Calculated properties

Compound  Symmetry  System  Functional  Remark  Result
single cobalt adatom on Ta(110) whose surface layer is a quarter Mo  -  -  RPBE  the same calculation in r2SCAN+rVV10 missed its lab check on metal adatoms; functionals disagree on its spin; the added element's arrangement is assumed  E<sub>ad</sub>, free-atom reference (negative for exothermic adsorption) -4.262 eV
loss of one H atom from adsorbed Ti(CH<sub>3</sub>)Cl<sub>3</sub> to the Si/Ti-terminated Ti<sub>5</sub>Si<sub>3</sub>(0001) surface, leaving Ti(CH<sub>2</sub>)Cl<sub>3</sub>* and H*  -  -  rev-vdW-DF2  this method puts whole depositions too far uphill; the program warned about an electronic state  energy of reaction with all species adsorbed separately -1.27 eV
4H-SiC  -  H interstitial adjacent to a Cl-on-C substitution, on the hexagonal site of C, net spin 0 μB at charge 0 and 1 μB at charge -1  r²SCAN + one-dimensional multiphonon theory with HSE06 coupling  a lower electronic state was found; the carrier changes its orbital on the way; depends on the cell's size; such values missed their lab check badly, and real capture can be far faster  direct multiphonon electron capture cross-section at 300 K, charge state 0 5.8e-17 cm²
O interstitial in amorphous In-Ga-Zn-O (In:Ga:Zn = 2:3:1)  -  -  r2SCAN  a learned potential made the glass; not checked against measurements; it may sooner change its charge at some sites; a lower hop is often missed  standard deviation over sites of the lowest single-hop barrier (charge -2, the spare oxide ion moves on) 0.30 eV
cleavage of the Ge-H bond of GeH<sub>2</sub>(GeH<sub>3</sub>)-H (a cluster model of germanium) by OH⁻ with N(CH<sub>3</sub>)<sub>4</sub>⁺ in aqueous solution  -  3 further explicit waters, etchant at 1 mol/L, its parts already together, direct path with no adduct  PBE0-D3(BJ)/SMD//B3LYP-D4  this method missed its lab check; no saddle was found, so a constrained structure stands in for it  ΔG(TS1) vs. separated reactants (Ge-O forms, Ge-H breaks, 25 °C) 113.5 kJ mol⁻¹
wurtzite AlN  P63mc  Ga on Al's site next to a vacancy of N, charge -2, spin 1/2, about Cs symmetry, nucleus: Al with 3 N at 1.99 to 2.01 Å, with the most spin  HSE06  the isotropic part lacks core polarization  isotropic component of the aluminum-27 hyperfine interaction 68.0 MHz; axial part b of the aluminum-27 hyperfine interaction (A∥ = A<sub>iso</sub> + 2b) 12.6 MHz
A-La<sub>2</sub>O<sub>3</sub>  -  Ti-on-La substitution, charge +2, spin 1/2, about Cs symmetry, nucleus: La with 7 O at 2.33 to 2.76 Å, 2.76 Å from the atom with the most spin, mean of 2 alike  r²SCAN on HSE06 geometries  -  local spin population from Voronoi analysis -0.005 electrons
sixfold-coordinated site on ScF<sub>3</sub>(100)  -  reaction ScBr* + F* + HBr(g) → ScBr2* + HF(g) at a top Sc atom (originally bonded to 6 F), 1.62 nm² cell  RPBE//r²SCAN+rVV10  not checked against measurements  ΔE<sub>uptake</sub> of the ligand 0.65 eV
Si<sub>3</sub>N<sub>4</sub>/Si(001) interface  -  Si atom (bonded to 3 N at 1.72 to 1.86 Å and 1 Si at 2.46 Å; 3.5 Å from the defect's centre; 0.3 Å into the amorphous Si3N4 from the interface) at interstitial H (charge +1; 0.4 Å into the Si from the interface) in a stack  r²SCAN ΔSCF on HSE06 geometries  atoms' shifts narrowly missed their lab check; one small model of the interface; the frozen core made Si's shifts 12% too large in test molecules; includes this model's interface dipole  Si 2p BE shift (zero at the mean line inside defect-free Si) 2.26 eV
O vacancy with added F near the amorphous HfO<sub>2</sub>/amorphous Al<sub>2</sub>O<sub>3</sub> interface  -  1.9 Å into the amorphous HfO2 from interface 1  HSE06  one site in one model; the defect moves or rebonds away from this site; a lower structure may be missing; a nearby site is lower; a lower state of another sort isn't counted; not checked against measurements  E<sub>B</sub>, positive when bound, relative to interstitial F 5.2 Å deep in amorphous HfO<sub>2</sub>, E<sub>F</sub> = E<sub>VBM</sub> of amorphous HfO<sub>2</sub> 0.14 eV; E<sub>b</sub>(F) referenced to F interstitial 5.2 Å inside a-HfO<sub>2</sub>, bound > 0, E<sub>F</sub> = midgap of a-HfO<sub>2</sub> 0.14 eV
Hf<sub>0.5</sub>Zr<sub>0.5</sub>O<sub>2</sub> (polar orthorhombic, No. 29) doped with Sc on 3.12% of cation sites and F on 1.56% of anion sites  -  stress-free, one quasi-random Zr16Hf15ScO63F cell  r²SCAN+rVV10  -  ECN(Sc) 6.8; mean bond length around Sc 2.146 Å; ECN(Hf) 6.8; mean bond length around Hf 2.132 Å; ECN(Zr) 6.8; mean bond length around Zr 2.145 Å
aqueous-phase ligand substitution step [Hf(OH)<sub>6</sub>]²⁻ + C<sub>6</sub>H<sub>6</sub>O<sub>3</sub> ⇄ [Hf(C<sub>6</sub>H<sub>5</sub>O<sub>3</sub>)(OH)<sub>5</sub>]²⁻ + H<sub>2</sub>O  -  ligand, in any protonation state: maltolate  r²SCAN-D4/SMD//B3LYP-D4 with no outer waters  not checked against measurements, and ωB97M-V/SMD's mean absolute error on binding constants is 9.3 log units  log K at 25 °C 4.7
Ag interstitial in a-AlN  -  charge -1, Fermi level at mid-gap, mean over cells' lowest sites  PBEsol on r²SCAN geometries  not checked against measurements; a learned potential made the glass  solution energy with respect to elemental bulk Ag 2.54 eV; dissolution energy with respect to a free Ag atom -0.55 eV
transition state in the aqueous oxidation of the Ge-Ge bond of Ge(GeH3)2(OH)-GeH3 (a cluster model of germanium) by peracetic acid  -  3 further explicit waters, etchant at 1 mol/L, one-step oxidation; at this point: 2 Ge-O bonds form, Ge-Ge breaks, O-O breaks and H transfer  B3LYP-D4/C-PCM  -  Ge(central)–Ge(leaving) bond length 2.547 Å; modulus of the imaginary frequency ω<sub>i</sub> 482 cm^-1; forming Ge–O bond distance 2.134 Å; angle of the bond being formed to the leaving-group bond 63 degrees
gaseous GaCl(OMe)  -  name: chloro(methoxo)gallium  G0W0@ωB97X-D3(BJ)//ωB97X-D3(BJ)  not checked against measurements  binding energy of occupied level 1, counted from the highest, with levels of like energy grouped 8.9 eV; binding energy of occupied level 2, counted from the highest, with levels of like energy grouped 10.9 eV; binding energy of occupied level 3, counted from the highest, with levels of like energy grouped 11.2 eV; binding energy of occupied level 4, counted from the highest, with levels of like energy grouped 11.8 eV; binding energy of occupied level 5, counted from the highest, with levels of like energy grouped 11.9 eV; binding energy of occupied level 6, counted from the highest, with levels of like energy grouped 11.9 eV
RhCl3* on CO-precovered Rh(111), 9.9 CO nm⁻²  -  slab area 1.01 × 10⁻¹⁴ cm² per cell  rev-vdW-DF2  -  shortest bond from adsorbate Rh to surface Rh 2.62 Å; minimum adsorbate–surface Cl–Rh distance 2.40 Å; length of the longest Rh-Cl bond within the adsorbed species 2.29 Å
InGaZnO<sub>4</sub>  No. 10  N-on-O substitution adjacent to a Li-on-Zn substitution, with its cations ordered, on the O site with 2 Ga + 2 Zn neighbours at a mean 2.03 Å, net spin 1 μB at charge +3 and 2 μB at charge +2, in a metastable form at charge +3  HISS + one-dimensional multiphonon theory with HSE06 coupling  it has rearranged away from the named sites; one charge is never the lowest (negative U); the repulsion is overstated; such values missed their lab check badly, and real capture can be far faster  σ<sub>p</sub> (direct multiphonon, 300 K, q = +2) 1e-24 cm²
polar orthorhombic HfO<sub>2</sub>  No. 29  O self-interstitial, net spin 1 μB at charge +1 and 0 μB at charge 0  HSE06  one charge is never the lowest (negative U); such energies were too low in their lab check  vertical optical emission energy, conduction band to defect, charge +1 before capture 3.95 eV; E<sub>opt</sub> (vertical), hole photoionization to the valence band from charge +1 2.14 eV
hydroxylated α-Al2O3(0001), with 15.3 bridging OH per nm²  -  reaction O-TaCl4* + H2O → O-TaCl3(OH)* + HCl (co-reactant's ligand exchange; following O-H* + TaCl5 → O-TaCl4* + HCl; the grafted Ta is bonded to one O and two OH of the surface), 1.37 nm² cell  HSE06-D3(BJ)//r²SCAN+rVV10  r2SCAN+rVV10 missed its lab check on barriers; a higher saddle may lie on the way; a lower path may exist  activation energy from the adsorbed state 1.01 eV; E<sub>TS</sub> relative to the separated reactants 0.30 eV
bare W(110)  -  one impact of a neutral 50 eV Ar atom, incident at 30° from the normal, on a line that passes 1.73 Å from W at the top and 0.96 Å from W at the top, slab at 0 K, depths below the host's highest atom, negative above it  r²SCAN molecular dynamics  one trajectory, not a mean  kinetic energy of the target slab 0.8 fs into the simulation 0.00 eV; kinetic energy of the target slab 5 fs into the simulation 0.00 eV; kinetic energy of the target slab 9.2 fs into the simulation 0.00 eV; kinetic energy of the target slab 13.4 fs into the simulation 0.00 eV; kinetic energy of the target slab 17.6 fs into the simulation 0.00 eV; kinetic energy of the target slab 21.9 fs into the simulation 0.03 eV
SiH<sub>4</sub> on the Si-terminated (110) surface of Mo<sub>3</sub>Si precovered with 17.7 F/nm²  -  1.35 nm² cell  r²SCAN+rVV10//rev-vdW-DF2  the same calculation in rev-vdW-DF2 missed its lab check on clean surfaces; the surface itself rearranges; it may split as it lands; it binds differently on the clean surface  change in E<sub>ads</sub> with respect to the pristine surface (positive = less strongly bound) 1.33 eV
Al(N(CH3)2)2(MeCp) adsorbed on Al-terminated D023-ZrAl3(110)  -  -  RPBE//rev-vdW-DF2  the same calculation in rev-vdW-DF2 missed its lab check  adsorbate binding energy (negative = attractive) -1.01 eV; energy of formation from Al(s), CH<sub>4</sub>(g), NH<sub>3</sub>(g) and H<sub>2</sub>(g) 10.63 eV
a-InGaO (In:Ga = 3:1)  -  O atom (bonded to 4 In; 3.35 Å from the defect) at an O vacancy holding two H (charge 0; as two H on metals; the missing O was bonded to 4 In; nearest metals In at 2.2 Å, In at 2.2 Å, In at 2.2 Å, In at 2.4 Å and In at 3.7 Å)  LAK on r²SCAN geometries  such values missed their lab check; a learned potential made the glass  NQCC C_Q for ¹⁷O -2.12 MHz
zinc-blende GaAs  -  missing As atom adjacent to a Be-on-Ga substitution, charge 0, Cs symmetry, local vibrational mode: the highest of 3  PBEsol at r²SCAN's lattice  -  harmonic mode frequency ω (64-site supercell, Brillouin zone sampled at one point) 563 cm^-1
O vacancy with added H and F near the interface of GeO2 on Ge(001)  -  0.4 Å into the amorphous GeO2 from interface 1  r2SCAN  one site in one model; this method missed its lab check  Ge-H bond distance, charge state 0 1.516 Å; harmonic Ge-H stretch frequency at charge 0 2179 cm^-1; anharmonic Ge–H stretching frequency, charge state 0 2111 cm^-1; harmonic ω(Ge-D) at charge state 0 1552 cm^-1; anharmonic Ge-deuterium stretching vibrational frequency in the 0 charge state 1517 cm^-1
(000-1)-oriented 4H-SiC with its surface capped by H atoms  -  reaction Cl(g) + H* → HCl(g) (abstraction by a radical) at a surface C atom, 0.98 nm² cell  r²SCAN+rVV10  -  net change over the step in the simulation cell's out-of-plane dipole (positive outwards, initial surface to final surface, any gas-phase product removed) -0.06 e Å
reaction tmeda* → CH3N(CH3)CH2CH2* + N(CH3)2* on Al-terminated Ni2Al3(10-11)  -  tmeda: tetramethylethylenediamine  harmonic transition-state theory on optB88-vdW//rev-vdW-DF2  the same calculation in rev-vdW-DF2 missed its lab check on barriers  log10 of the rate constant of the forward reaction in s⁻¹ at 200 °C 4.6; log10 of the rate constant of the forward reaction in s⁻¹ at 300 °C 6.3; log10 of the rate constant of the forward reaction in s⁻¹ at 400 °C 7.5; log10 of the reverse rate constant in s⁻¹ at 300 °C, per site at unit coverages -12.7; log10 of the reactive sticking coefficient at 300 °C 0.0
initially clean InP(110) after adsorption of 8.2 Br atoms per nm²  -  1.47 nm² cell  r²SCAN+rVV10  a rebuilt layer, which a real surface needn't reach  average Bader charge on added Br atoms coordinated to 2 In -0.55 e; mean Br-In bond length for added bromine bonded to 2 In 2.744 Å
isolated Mg adatom at a close-packed step edge of Au(100)  -  -  transition-state theory on RPBE with r²SCAN+rVV10's prefactor  the same calculation in r2SCAN+rVV10 missed its lab check on barriers; the prefactor is assumed, and may be tenfold off  interlayer mass-transport rate per path, exchange mechanism, downward, at 25 °C 4.8e+10 s⁻¹; interlayer mass-transport rate per path, exchange mechanism, downward, at 100 °C 1.3e+11 s⁻¹
uncovered (111) face of iridium  -  band of the bend of OH bonded to two Ir (2 modes per cell) at the reacting site before the step OH* → O* + H* (earlier: OH is adsorbed alone), 1.0 nm² cell  rev-vdW-DF2  not checked against measurements  IR band intensity per simulation cell (electric field along the surface normal) 58 km/mol
reaction Ru(PhEt)(chd)* → Ru(cyclo[CH2CHCHCHCHCH])(PhEt)* + H* on Ru(10-15) precovered with 5.9 NH per nm²  -  1.69 nm² cell, PhEt: ethylbenzene, chd: 1,3-cyclohexadiene  harmonic transition-state theory on optB88-vdW//rev-vdW-DF2  the same calculation in rev-vdW-DF2 missed its lab check on clean surfaces' barriers; the barrier may be far too high, as the path may not begin at the reactant's lowest pose; the layer rearranges into a higher form than its reference, and a lower one may exist; the search may have missed a lower arrangement of the layer; the barrier may be too low, as DFT didn't follow the whole path; may be too fast, as any rise to the separated fragments isn't counted  log10 γ (reaction probability per gas-phase collision with the surface, no blocking by the layer, 300 °C) 0.0
AlSb (F-43m) with Se on 6.25% of the Sb sites (1.1×10²¹ cm⁻³)  -  periodic array of neutral dopants, at the undoped r2SCAN+rVV10 lattice, no spin-orbit coupling  LAK on r²SCAN geometries  not checked against measurements  L-valley offset from the conduction band edge in the undoped material 0.216 eV; change with doping in the height of the L valley above the conduction band edge -0.033 eV; energy separation of the Γ valley from the lowest conduction band minimum in the undoped crystal 0.706 eV